Calculated properties

- wurtzite AlN, C-H pair (C_N–H_i), charge -1, spin 1/2, about Cs symmetry, nucleus: Al with 1 H at 1.80 Å, 3 N at 1.92 Å and 1 C at 1.96 Å, 1.8 Å from the atom with the most spin: DD-PBE0 on HSE06 geometries (remark: this charge is never the stable one; the isotropic part lacks core polarization) ²⁷Al isotropic hyperfine coupling constant 12.5 MHz, b(²⁷Al) = (A∥ − A_iso)/2 3.05 MHz